Calculated properties

When an N atom (in C4H12N2Zr; bonded to 2 C and Zr; one of 2 alike) of the adsorbed product of the step O-H* + O-Zr(NMe2)3* → (O)2Zr(NMe2)2* + HNMe2 (earlier: Zr(NMe2)4 binds at O-H and loses NMe2 as HNMe2) on a-SiO2 with OH coverage of 4.1 nm⁻² (at a coverage of 0.69/nm²) is calculated with r2SCAN ΔSCF on r2SCAN+rVV10 geometries (remark: not checked against measurements; one small patch, and a learned potential made the glass; the surface is metastable, as it has a lower form; the product may have lower forms), the N 1s core-electron binding energy shift (ΔCEBE) from N attached to 2 C and one Zr in gaseous Zr(N(CH3)2)4 is 0.59 eV, the N 1s initial-state CLS (vs. N bonded to 2 C and Zr in gas-phase TDMAZr) is 1.09 eV and the final-state (screening) part of the N 1s shift (relative to N bonded to 2 C and Zr in gaseous Zr(NMe2)4) is -0.50 eV.